First-principles data

Compound & Space group & Method & Unit-cell parameter a [Å] & Length of lattice vector b [Å] & Unit-cell parameter c [Å] & Mass per unit volume [g cm⁻³] & Mean nearest-neighbour (NN) spacing [Å] & Average distance d$_{avg}$ from Ag to the 8 nearest atoms [Å] \\
\hline
Sn$_{4}$AgPd$_{2}$ & C2/m & DFT-PBEsol & 7.529 & 4.357 & 9.556 & 8.736 & 2.729 & 2.865 \\